[PET-OMAD-S (machine-learned potential)] Au₂PbPSb (Amm2), +1.2% uniaxial strain along [010]: strain energy = 0.687 meV atom⁻¹, uniaxial normal stress (compression negative) = 0.709 GPa
[MACE-MPA-0 (machine-learned potential)] CsCu₂Br₃ (Cmcm): heat of formation = -0.9 eV/atom
[PBEsol] NiAuZn₂Ge₂ (R3m): heat of formation = -0.1 eV/atom
[PET-OMAD-S (machine-learned potential)] PdAuSn₈ (C222), +1.5% biaxial strain in the (100) plane: cell volume per atom = 25 Å³ per atom
[LAK] Pb₂TiNbO₆ (P4/mmm): calculated band gap E_g = 0.0 eV
[PBE] Pb₂AlTaO₆ (P4/mmm): directionally averaged hole effective mass (harmonic mean) = 0.471 m_e
[PBE] β-Pd₃Mg (Pm-3m) (remark: without LO-TO splitting): ω_max(Γ) = 246 cm-1
[PBEsol] Pb₂HfTiO₆ (Pmm2): a-axis length = 4.019 Å, b lattice parameter = 7.936 Å, c lattice constant = 4.195 Å, density ρ = 9.143 g/cm3, mean nearest-neighbor separation = 2.039 Å, minimum first-shell coordination distance d_min of Hf = 1.982 Å
[PET-OMat-S (machine-learned potential)] Ag₃Ni₃Sn₂ (Pmm2): cell volume per atom = 16 Å³ per atom
[MACE-MPA-0 (machine-learned potential)] In2PAs (F-43m): heat of formation = -0.2 eV/atom
[PBE] Hf₂NbTiO₈ (P-42m), +0.8% uniaxial strain along [001]: average lateral strain = -0.208 %
[LDA] CuCrTe₂ (P-4m2): density of states within about 0.2 eV of the Fermi energy = 0.497 states/eV per atom, spin polarisation in the vicinity of the Fermi level = 99.73 %, maximum spin magnetic moment on a single atom = 2.884 μ_B
[PET-MAD-S 1.6 (machine-learned potential)] Hg₂SSe (P3m1): lowest zone-centre optic mode frequency (negative when imaginary) = 12.68 cm-1
[PBE] cubic PbTiO3 (Pm-3m), started as Pm-3m (remark: without LO-TO splitting): ω_max(Γ) = 462 cm-1; vs experiment: PbTiO3 (tetragonal, P4mm): highest zone-centre phonon 794 cm⁻¹ (single crystal, A1(LO3) mode, Raman)
[rigid-ion Morse (force field)] Mg₂TiGeO₆ (R3) (remark: without LO-TO splitting): ω_max(Γ) = 831 cm-1
[PBEsol] In6AlP5As2 (R3m), +1.5% biaxial strain in the (0001) plane: cell volume per atom = 26 Å³ per atom
[PET-OMat-S+D3(BJ) (machine-learned potential)] HfZrO₄ (Pc), +3% biaxial strain in the (001) plane: cell volume per atom = 12 Å³ per atom
[PBE+D3] fluorite CeO₂, +4.5% uniaxial strain along [111], other dimensions held: strain energy = 18.20 meV atom⁻¹, uniaxial normal stress (compression negative) = 8.963 GPa
[r2SCAN] LiScAlNbO₆ (Pm) (remark: doubtful): conduction-band effective mass = 4.79 m_e
[PBEsol] Li2FeNiO4 (I-4m2), +1.6% biaxial strain in the (110) plane: magnetic moment per atom = 0.4 Bohr magnetons per atom
[LDA] SnGeF₈ (C2/m), +1% uniaxial strain along [010]: cell volume per atom = 12 Å³ per atom
[HSE06] WSeTe, 2D slab, +2% uniaxial strain in its plane, at right angles to a shortest lattice vector, other dimensions held: E_vac − E_CBM = 3.3 eV
[PBE] RuCoSi₄ (P4/mmm), at 4 GPa: cell volume per atom = 14 Å³ per atom
[PBE] MoTe₂, 2D slab, +1.6% biaxial strain in its plane: density of states within about 0.2 eV of the Fermi energy = 0.234 states/eV per atom
[r2SCAN+rVV10] WTe₃O₁₂ (Pm), on the lattice of WMo3O12 (remark: doubtful): density of states within about 0.4 eV of the Fermi energy = 0.152 states/eV per atom
[MACE-MPA-0 (machine-learned potential)] InAlO3 (I4/mcm): cell volume per atom = 10 Å³ per atom
[PET-MAD-S 1.6+D3(BJ) (machine-learned potential)] BaCaTi₂O₆ (P4/mmm), +1.5% biaxial strain in the (001) plane, other dimensions held: lowest zone-centre optic mode frequency (negative when imaginary) = -189.6 cm-1
[PET-OMat-S (machine-learned potential)] Sc₂AlGa₂N₅ (R3m): heat of formation = -1.0 eV/atom
[PBEsol] SnSiO4 (Cmmm), +1.5% biaxial strain in the (001) plane (remark: without LO-TO splitting): ω_max(Γ) = 796 cm-1
[PBE+U] Mg₂Co₂Nb₂O₉ (P-3c1): a-axis length = 5.227 Å, c lattice constant = 14.17 Å
[PBEsol] IrCu₂Al₃ (Fmm2), at 3 GPa: calculated band gap E_g = 0.0 eV
[PET-OMat-S (machine-learned potential)] BaCrSb₂ (I4/mmm) (remark: without LO-TO splitting): ω_max(Γ) = 200 cm-1